First-principles data

InGa2PAs2 (No. 44) was studied in PBE, where its energy of mixing ΔE_mix (reference states: Ga3PAs2 and In3PAs2, both in space group Imm2) equals 6.711 meV/atom.